Calculated properties

Calculations on interstitial nitrogen complexed with interstitial nitrogen in baddeleyite-type HfO₂ (charge +1, spin 1/2, about C1 symmetry, nucleus: Hf with 7 O at 2.05 to 2.36 Å and 1 N at 2.31 Å, 3.35 Å from the atom with the most spin) with r²SCAN on HSE06 geometries (remark: this charge is never the stable one; the isotropic part lacks core polarization) yield a ¹⁷⁷Hf isotropic hyperfine parameter a_iso of 10.6 MHz and a ¹⁷⁷Hf anisotropic hyperfine parameter b (A∥ = a + 2b) of 1.04 MHz.